Simulation summary

## ZnO:La with compensating cation vacancies, layered hexagonal with the layers fixed flat, cation-site fractions 12.5% La and 6.25% vacant, zero stress, one Zn39La6O48 special quasirandom structure (SQS)
GGA-PBEsol results
remark: not checked against measurements
relative energy with respect to the wurtzite phase: 139.9 meV per formula unit

## Fe-doped zinc-blende GaN (8.33% of cations replaced), zero stress, one Ga44Fe4N48 special quasirandom structure (SQS)
HSE06 on r²SCAN+rVV10 geometries results
remark: not checked against measurements; an electronic state is unsure
relative energy with respect to the wurtzite phase: 20.7 meV per formula unit